Simulation summary

In4N2PAs [R3m, #160] was studied in MS-PBEl (remark: doubtful: it includes the strain energy of another functional's geometry), where its formation enthalpy equals 0.2 eV atom⁻¹.

Within DFT (LDA), NaLi2AgI4 [I-42m] is found to have a formation enthalpy of -1.2 eV atom⁻¹.

Within DFT-PBEsol, ScGeNO2 [Imma] is found to have a formation enthalpy of -1.8 eV atom⁻¹.

In4AsBi3 [P-43m, #215] was studied in OFR2, where its formation enthalpy equals -0.1 eV atom⁻¹.

Sn4S6TeSe [Pm] was studied in SCAN+rVV10, where its formation enthalpy equals -0.4 eV atom⁻¹.

Within DFT-HSE06, Na2Pt3Se4 [Fmmm] is found to have a formation enthalpy of -0.7 eV atom⁻¹.

MoNb2W3 [P4/mmm] was studied in PET-MAD-S 1.6 (machine-learned potential), where its formation enthalpy equals 0.0 eV atom⁻¹.

Co3N [P-6m2] was studied in DFT (LDA), where its formation enthalpy equals -0.1 eV atom⁻¹. As measured, Co3N (P6322) has a formation enthalpy of 8.4 kJ/mol, or 0.0218 eV/atom (298 K).

Ba4ZnCd3Sn4 [Imm2] was studied in SOGGA (remark: doubtful: it includes the strain energy of another functional's geometry), where its formation enthalpy equals -0.5 eV atom⁻¹.

Within DFT (LDA), Al3Ir3ZrHf2Mg3 [Imm2, #44] (remark: doubtful: it includes the strain energy of another functional's geometry) is found to have a formation enthalpy of -0.6 eV atom⁻¹.

Cs2PbBr6 [Fm-3m] was studied in TM, where its formation enthalpy equals -1.4 eV atom⁻¹.

Rb2Li2TeSe [Imma] was studied in SCAN (remark: doubtful: it includes the strain energy of another functional's geometry), where its formation enthalpy equals -1.3 eV atom⁻¹.

H2InI3Br2 [P1, #1] was studied in r2SCAN+D4, where its formation enthalpy equals -0.6 eV atom⁻¹.

Within DFT-r2SCAN, ZrTi4MoN6 (zirconium titanium molybdenum nitride) [P3m1, #156] is found to have a formation enthalpy of -1.6 eV atom⁻¹.

Within RPA@r2SCAN, PtAlF6 (platinum aluminum fluoride) [C2/m, #12] is found to have a formation enthalpy of -2.3 eV atom⁻¹.

Within DFT-PBEsol, the Nb-Mo compound NbMo3 [P4/mmm, #123] is found to have a formation enthalpy of -0.1 eV atom⁻¹.